First-principles data

Sn3WS4Se4 (P-6m2)
functional: HSE06
computed bandgap: 0.00 eV

ordered Cd0.75Hg0.25S0.5Se0.5(010) (No. 8), 10.8 Å thin film
functional: PBE+D3
computed bandgap: 1.19 eV

thorium mononitride, (001) surface slab, approximately 13 Å thick
functional: r2SCAN
computed bandgap: 0.00 eV

ordered Mg0.375Zn0.625S (No. 6)
functional: HSE06
computed bandgap: 3.80 eV

Ga3PAsSb(010) (No. 8), 6.1 Å thin film
functional: PBEsol
remark: doubtful: the gap is so narrow that the bands may be crossed or inverted
computed bandgap: 0.09 eV

Pb4SSe3 (P4/mmm), (110) surface, 12.1 Å film
functional: r2SCAN+rVV10
remark: doubtful: the k-points may have missed a band edge, or a crossing of bands
computed bandgap: 1.31 eV

Al2Ga2P3Cl3 (No. 5)
functional: HSE06@PBE
computed bandgap: 1.89 eV

orthorhombic germanium monosulfide (No. 62)
functional: rev-vdW-DF2
computed bandgap: 1.07 eV
lab value: band gap 1.65 eV (orthorhombic, direct)

Al6P3Sb2As (C2)
functional: HSE06@PBE
computed bandgap: 1.45 eV

3C-silicon carbide (No. 216)
functional: HSE06
computed bandgap: 2.25 eV
lab value: band gap 2.42 eV (cubic)

CuNa3O2 (No. 167)
functional: PBE+U
computed bandgap: 2.00 eV

Cd5STe4 (R3m), (11-20) surface, 6.8 Å film
functional: PBE+D3
computed bandgap: 1.73 eV

ordered In0.5Ga0.5Se0.5Te0.5 (No. 160), two-dimensional structure, N = 2 layers
functional: HSE06@PBE
computed bandgap: 1.71 eV

NaAgCo2O4 (C2/m), (010) surface, 7.2 Å film
functional: PBEsol
computed bandgap: 0.00 eV

ordered Hf0.25Zr0.25Ti0.5O2 (No. 1)
functional: LDA
computed bandgap: 2.87 eV

CdMg5S6 (No. 157)
functional: B3LYP
computed bandgap: 4.51 eV